Computed values

BaGa(BO3)F2 (P63/m), Si on Ga's site, in the growth that favours it most by r²SCAN with HSE06 band edges => E_form (E_F at midgap) -0.08 eV